DFT results

When the Sr_Hf-V_O associate in hafnium zirconium oxide (HfZrO4) [#7] (polar orthorhombic phase, Hf and Zr in alternate (001) planes, charge +1, spin 1/2, on the O site with 2 Hf and 1 Zr at a mean 2.11 Å, about C1 symmetry, nucleus: Sr with 7 O at 2.30 to 2.72 Å, part of the defect, 2.65 Å from the atom with the most spin) is calculated with HSE (remark: this charge is never the stable one; the isotropic part lacks core polarization), the isotropic hyperfine interaction constant A_iso for ⁸⁷Sr is -2.11 MHz and the ⁸⁷Sr anisotropic hyperfine coupling b (A∥ = a + 2b) is -1.68 MHz.